[r²SCAN] grain-boundary diffusion of P along the (11-23)[1-100] symmetric tilt boundary of hcp Ru (remark: this method missed its lab check): substitutional P energy relative to the most stable P site there = 0.00 eV, energy of the P_Ru–v_Ru pair above the most favourable P configuration there = 1.01 eV, energy of the P interstitial/interstitialcy relative to the lowest-energy P configuration there = 0.10 eV
[HSE] bixbyite In2O3 (space group Ia-3), Al on In's site next to N on O's site, charge 0, spin 1/2, on the In site with 6 O at a mean 2.18 Å, about C1 symmetry, nucleus: In with 5 O at 2.11 to 2.22 Å and 1 N at 2.47 Å, 2.47 Å from the atom with the most spin (remark: the isotropic part lacks core polarization): principal ¹¹⁵In hyperfine coupling constant of smallest magnitude = -139 MHz, intermediate-magnitude principal value of the ¹¹⁵In hyperfine tensor = -191 MHz, ¹¹⁵In hyperfine A-tensor eigenvalue with the largest absolute value = -193 MHz
[harmonic transition-state theory on r2SCAN+rVV10//rev-vdW-DF2] detachment of the CCHCHCHCH ring from Rh(cyclo[CCHCHCHCH])* on Rh(100), with both the ring and Rh remaining adsorbed (remark: the same calculation in rev-vdW-DF2 missed its lab check on barriers; the saddle has no imaginary mode on a rigid slab): log10 of the reverse rate coefficient in s⁻¹ per surface site at 300 °C, for unit coverages of the reacting species = 12.0
[harmonic transition-state theory on r2SCAN+rVV10//rev-vdW-DF2] elementary step SiBr3N(CH3)2* → SiBr2N(CH3)2* + Br* on the Si-terminated ZrSi2(021) surface, axes c < a < b (remark: the same calculation in rev-vdW-DF2 missed its lab check on barriers): log10(k1/s⁻¹), forward step, T = 200 °C = 8.3, log10(k1/s⁻¹), forward step, T = 300 °C = 9.0, log10(k1/s⁻¹), forward step, T = 400 °C = 9.5, log10 of the reverse rate coefficient in s⁻¹ per surface site at 300 °C, for unit coverages of the reacting species = -6.6, base-10 logarithm of the reactive sticking coefficient at 300 °C = -2.8
[rev-vdW-DF2] O3 adsorbed on Cu(100), with half a layer of Cl in fourfold hollows (c(2×2)), coverage 0.99 per nm², reacted: split into O2 (unbound) and O (on Cu), 1 O-O bond opened (remark: not checked against measurements; other products may be lower): reactive adsorption energy from the gas (negative if exothermic) = -1.41 eV
[ωB97X-D3(BJ)] gas-phase reaction between RuOF4 and H2S yielding the addition product Ru(OH)(SH)F4 (remark: spin-contaminated): entropy of activation at 298 K with respect to the free reactants (singlet channel, 1 bar standard state) = -142.7 J/(mol K), ZPVE term in the enthalpy barrier for the singlet channel with respect to infinitely separated reactants = -1.4 kJ mol⁻¹
[rev-vdW-DF2] reaction Co(iPr-amd)2(g) + 4 SiH2Cl2(g) → CoSi2(s) + 2 SiHCl3(g) + 4 CH3CCH(g) + 2 CH3CN(g) + 8 H2(g) + N2(g) + 2 HCl(g), iPr-amd: N,N'-diisopropylacetamidinate (remark: this method missed its lab check, putting depositions too far uphill): ΔE_rxn (electronic) = 12.30 eV, reaction free energy ΔG(T = 200 °C, pi = 1 bar for each gas) = 0.70 eV, reaction free energy ΔG(T = 300 °C, pi = 1 bar for each gas) = -1.29 eV, reaction free energy ΔG(T = 400 °C, pi = 1 bar for each gas) = -3.30 eV
[rev-vdW-DF2] pristine Ir(111) slab, band of the up-and-down vibration of H bonded to three Ir (one mode per cell) at the reacting site before the step OMe* + H* → MeOH (earlier: MeOH dissociates at a bond to H), slab model with a cell area of 1.0 nm² (remark: not checked against measurements): infrared intensity per cell for polarization perpendicular to the surface = 0.2 km/mol
[r2SCAN molecular dynamics] (110) surface of aluminum, initially bare, with 8.9 oxygen atoms added per square nanometer, recoil ejection of O from the surface, single recoil event of 11.0 eV, outermost O knocked outward at 0° to the surface normal, 2 O-Al bonds to the substrate, 0.90 nm² supercell at 0 K: outward normal displacement of O at t = 4.78 fs = 0.54 Å, outward normal displacement of O at t = 10.17 fs = 1.07 Å, outward normal displacement of O at t = 15.67 fs = 1.51 Å, outward normal displacement of O at t = 23.82 fs = 2.03 Å, outward normal displacement of O at t = 33.53 fs = 2.54 Å, outward normal displacement of O at t = 45 fs = 3.04 Å
[r2SCAN+rVV10] unsupported 6-cation-layer Hf0.5Zr0.5O2 (001) slab cleaved from the antipolar Pbca phase, indexed on a 10.0 × 5.2 × 5.1 Å cell, Hf and Zr in alternate planes, bare, doped with 2 N for O and 1 O vacancy per 53 Å² cell, dopants in the middle layers (remark: not checked against measurements; the doped film is only metastable; includes a lasting rearrangement of the host; the k-mesh can miss a band edge): ionization energy of the surface with the higher vacuum level = 7.09 eV, ionisation energy on the lower-vacuum-level side = 6.61 eV, EA (higher-vacuum-level surface) = 3.51 eV, electron affinity χ at the face with the lower vacuum level = 3.03 eV, calculated Eg (counting any surface states) = 3.57 eV
[GGA-PBEsol] Pca2₁ ZrO2 with 6.25% Na on cation sites, compensated by vacancies on 4.69% of O sites, σ = 0, Zr30Na2O61 SQS (one configuration), monodomain, direction 1 = longest axis, direction 3 = +P defined from the fluorite structure (remark: not checked against measurements): elastic tensor component C44 = 64 GPa, elastic tensor component C55 = 65 GPa, elastic tensor component C66 = 88 GPa
[r2SCAN+rVV10 on rescaled rev-vdW-DF2 geometries] Mg substituting for one Ti atom at a depth of 5.1 Å in Si/Ti-terminated TiSi(210), cell axes ordered b < c < a (remark: the same calculation in rev-vdW-DF2 missed its lab check on pure metals): substitutional energy of Mg at the Ti site (μ_Mg and μ_Ti from the pure solids) = 2.46 eV
[r²SCAN] an As vacancy with added 2 H near the interface of Al2O3 on As-terminated GaAs(001), 0.7 Å into the GaAs from interface 1, the upper As-terminated (001) face of GaAs against Al2O3 (remark: one site in one model; includes a wider rearrangement of the stack; the defect moves or rebonds away from this site; not checked against measurements): binding energy (positive if bound) relative to 2 separate atoms of interstitial H 7.3 Å into the GaAs (Fermi level at mid-gap of GaAs) = 3.71 eV, binding energy (positive if bound) relative to 2 separate atoms of interstitial H 7.3 Å into the GaAs (Fermi level at the CBM of GaAs) = 3.61 eV
[transition-state theory on PBEsol with r2SCAN+rVV10's prefactor] a single Fe adatom on Au(100) (remark: the same calculation in r2SCAN+rVV10 missed its lab check on barriers; the prefactor is assumed, and may be tenfold off): Γex per path for adatom exchange with a surface atom at 25 °C = 7.4e+07 s⁻¹, Γex per path for adatom exchange with a surface atom at 100 °C = 7.1e+08 s⁻¹, Γex per path for adatom exchange with a surface atom at 250 °C = 9.4e+09 s⁻¹, Γex per path for adatom exchange with a surface atom at 400 °C = 4e+10 s⁻¹
[r2SCAN+rVV10] free-standing (111) slab of polar orthorhombic (Pca21) ZrO2 with 2 cation layers, c is the polar axis, 4 O per 46 Å² exchanged for F on each surface (2 F per O), faces assigned from the as-cleaved polarization (remark: not checked against measurements; the film left that phase as it relaxed, and what it became depends on the search; the phase may yet survive in DFT): vertical distance from cation layer 1 to cation layer 2, counted from the surface with positive bound charge = 3.291 Å
[PBE0-D3(BJ) on r2SCAN+rVV10 geometries] amorphous hydrogenated silicon-rich nitride (SiN:H) with 13 atomic percent hydrogen (simulation cell Si52N56H16), reaction Si-Si + H2 → Si-H + H-Si of one molecule with one Si-Si bond, at one 2.37 Å bond picked as typical, with the attacked Si bonded to 2 N and 2 Si, and the leaving Si to 1 H, 2 N and 1 Si at angles of 100°, 114° and 119° to the bond (remark: the glass is a bond-switching model; the highest of 2 saddles; a higher saddle may lie on the way): calculated HOMO–LUMO gap of the transition-state cell at Γ = 3.34 eV
[RPBE] adsorbed palladium cluster of 4 atoms on clean RuAl(110), minimum-energy configuration found, non-reacted with the surface (remark: the same calculation in r2SCAN+rVV10 missed its lab check; this method wrongly makes the bulk metal magnetic): E_form per atom (vs. bulk metal) = -0.22 eV
[r2SCAN + one-dimensional multiphonon theory with HSE06 coupling] monoclinic InGaZnO4 (space group P2/m, no. 10), H(i)–N(O) center, ordered-cation cell, O site, neighbours 2 Ga + 2 Zn, d_avg = 2.03 Å, M = 1 μB (q = +1), M = 0 μB (q = 0), metastable at q = 0 (remark: one charge is never the lowest (negative U); the pair isn't bound at some charges; depends on where the coupling is taken; such values missed their lab check badly, and real capture can be far faster): electron trapping cross-section at room temperature, direct multiphonon mechanism, trap charge +1 before capture = 1.8e-14 cm²
[r²SCAN] cubic Y2O3 (space group Ia-3, no. 206), Zn(Y) defect, Y site with O coordination number 6 and average bond distance 2.28 Å, supercell moment 0 μB for charge -1, 1 μB for charge -2 (remark: it has rearranged away from the named sites; one charge is never the lowest (negative U); one vibration describes it poorly; one charge would lose its carrier to a band; from an extrapolated curve; such values missed their lab check): Huang-Rhys parameter for charge state -2, from the relaxed geometry of charge state -1 = 85
[HSE06 ΔSCF on r2SCAN+rVV10 geometries] amorphous SiO2 bearing 4.1 OH groups per square nanometer, O atom (in C3H7O2V; bonded to V) of the adsorbed product of the step O-H* + O-VO(OiPr)2* → (O)2VO(OiPr)* + iPrOH (earlier: VO(OiPr)3 binds at O-H and loses OiPr as iPrOH), adsorbed at an areal density of 0.69/nm² (remark: not checked against measurements; one small patch, and a learned potential made the glass; the surface is metastable, as it has a lower form; the product may have lower forms): core-level O 1s binding-energy shift (relative to O bonded to V in gaseous VO(OiPr)3) = 0.89 eV
[r2SCAN with HSE06 band edges] alpha-BeO, K(i) defect (remark: a lower state may be missing; the carriers may be the host's own; such peaks were too low in GaN): peak emission energy Eem for hole capture at charge 0 (if radiative) = 4.84 eV
[r²SCAN] amorphous oxide of Ga and Zn in the atomic ratio 5:1, O atom (bonded to 3 Ga; 2.65 Å from the defect) at an O vacancy with one H 2.9 Å away (charge -1; as H on metal; the missing O was bonded to 3 Ga; the metals nearest to the vacant site are Ga at 1.5 Å, Ga at 1.6 Å, Ga at 2.1 Å, Ga at 3.1 Å and Ga at 3.5 Å) (remark: not checked against measurements; a learned potential made the glass; metals trap two of the electrons; without the cell's charged background, about 0.2 eV higher per unit of positive charge; with the core hole its sign may differ): O 1s BE shift (initial state only) vs. mean O BE of the defect-free film = 0.36 eV, initial-state oxygen 1s core-electron binding energy minus that of the same atom without the defect = -0.58 eV
[HSE06 on r2SCAN+rVV10 geometries] Ca/Zr co-doped SrTiO3 perovskite (4 Ca replacing Sr and 4 Zr replacing Ti per 8 f.u.), one SQS realization, zero-stress geometry, s.g. P1 (remark: not checked against measurements): calculated Eg = 4.33 eV
[HSE06 on r2SCAN geometries] amorphous oxide of In and Zn in the atomic ratio 1:3, O atom (bonded to 1 In and 3 Zn; 3.63 Å from the defect) at interstitial H (charge +1; as a hydroxyl; nearest metals Zn at 2.2 Å, Zn at 2.5 Å, In at 2.7 Å, In at 2.8 Å and Zn at 2.8 Å) (remark: such values missed their lab check; a learned potential made the glass): ¹⁷O C_Q = 3.75 MHz